Simulation summary

| crystal | system | theory | remark | Co-C bond length in the transition state (breaking bond) [Å] | magnitude of the imaginary frequency at the transition state in the rigid-slab approximation [cm^-1] | Q_ads^TS (Bader, net) [e] | zero-point energy correction to the forward activation energy [eV] |
|---|---|---|---|---|---|---|---|
| the reaction Co(EtCp)2* → Co(EtCp)* + (EtCp)* on Si-terminated CoSi2(111) precovered with 8.1 H per nm² | 1.49 nm² cell | rev-vdW-DF2 | the layer has a lower arrangement that the search missed; the saddle is mainly another motion than the bond's breaking | 2.06 | 58 | -0.41 | -0.12 |